Task: estimate the r2SCAN+rVV10 result for Y8GeTe3S3 in R-3m.
Answer: 5s orbital population per Te atom (occupied states) 1.6, mean energy of the filled tellurium 5s states measured from the Fermi level -12.51 eV, 5p orbital population per Te atom (occupied states) 4.5, mean energy of the filled tellurium 5p states measured from the Fermi level -4.12 eV, 3p orbital population per S atom (occupied states) 4.6 and mean energy of the filled sulfur 3p states measured from the Fermi level -5.49 eV